Within DFT-r2SCAN, Ag4Au5 in I4/mmm is found to have a Fermi-level density of states of 0.24 per eV per atom. Y2Pd6B in Fm-3m was studied in DFT-r2SCAN, where its Fermi-level density of states equals 1.07 per eV per atom. Within r2SCAN+rVV10, Sr2Ge2Sb in P4/mbm is found to have an abs. cross section per particle volume (small sphere in water, 400–700 nm) of 16 μm²/μm³ and an abs. cross section per particle volume (small sphere in water, 700–1350 nm) of 8.0 μm²/μm³. MnBr2 in R-3m was studied in r2SCAN + spin-orbit coupling, where its magnetic anisotropy energy density equals -0.30 MJ/m³ and its magnetic anisotropy energy (MAE) equals -0.15 meV per magnetic atom. Within r2SCAN+rVV10, C2H8Br3CuNO in P-1 is found to have a mean Bader basin volume V_Bader of N of 12.2 Å³, a mean Bader basin volume V_Bader of H of 4.6 Å³, a mean Bader basin volume V_Bader of Cu of 12.5 Å³, a mean Bader basin volume V_Bader of C of 7.7 Å³, a mean Bader basin volume V_Bader of O of 16.1 Å³ and a mean Bader basin volume V_Bader of Br of 35.2 Å³. Within r2SCAN+rVV10 shifted to the HSE06 gap, Hf2TeS6 in C2/m is found to have a refractive index at 589 nm for light polarized at 38° to a of 2.99, an index of refraction along b at a wavelength of 589 nm of 3.91 and an index of refraction at 589 nm for light polarized 50° from the c-axis of 4.29. Within DFT-r2SCAN, KCd4V3O12 in Cc is found to have a G of 23.3 GPa, a Young's modulus E of 64.5 GPa, a Poisson's ratio of 0.38, a ρ of 4.94 g/cm^3, a bulk modulus −V(∂P/∂V) of 92.7 GPa and a universal anisotropy factor AU of 3.0. In experiments on it, the density is 4.95 g/cm³ (distorted scheelite type, single crystal). La12InSi5 in Immm was studied in DFT-r2SCAN, where its electron occupation of the 5d subshell per lanthanum atom equals 2.2, its occupied La 5d band centre relative to EF equals -1.42 eV, its electron occupation of the 4f subshell per lanthanum atom equals 0.1, its occupied La 4f band centre relative to EF equals -1.15 eV, its electron occupation of the 5s subshell per indium atom equals 1.2 and its occupied In 5s band centre relative to EF equals -5.11 eV. C14H10CdO6 in P2/c was studied in r2SCAN+rVV10, where its computed minimum direct band gap equals 3.21 eV. Hf5C4O in C2/m was studied in DFT-r2SCAN, where its volume equals 12.4 Å³/atom. Y3MgRh8 in R3m was studied in DFT-r2SCAN, where its average Bader charge of Y equals 1.68 e, its average Bader charge of Mg equals 1.59 e and its average Bader charge of Rh equals -0.83 e. Within DFT-r2SCAN, ordered Sr1.5Ca3.5Pt2 in C2/m is found to have a Sr 4d partial density of states at the Fermi level per eV per Sr atom of 0.51, a Ca 3d partial density of states at the Fermi level per eV per Ca atom of 0.47 and a Pt 5d partial density of states at the Fermi level per eV per Pt atom of 0.12. MgHfP2 in R-3m was studied in DFT-r2SCAN, where its G equals 58.6 GPa, its Young's modulus E equals 146 GPa, its Poisson's ratio equals 0.25, its ρ equals 5.86 g/cm^3, its bulk modulus −V(∂P/∂V) equals 95.6 GPa and its universal anisotropy factor AU equals 0.18. Sc4RhGa2Al in R-3m was studied in DFT-r2SCAN, where its abs. cross section per particle volume (small sphere in water, 400–700 nm) equals 15 μm²/μm³ and its abs. cross section per particle volume (small sphere in water, 700–1350 nm) equals 6.0 μm²/μm³. Ag3RhF6 in P21/c was studied in r2SCAN + spin-orbit coupling, where its VB spin splitting equals 0.00 meV, its k-linear spin-splitting coefficient of the valence band equals 0.00 eV Å, its spin-splitting energy ΔE (CB) equals 0.00 meV and its conduction band spin splitting parameter αc equals 0.00 eV Å. Within DFT-r2SCAN, La2Ir3Si in R-3m is found to have a ρ × λ (worst axis) of 15.2 ×10⁻¹⁶ Ω m².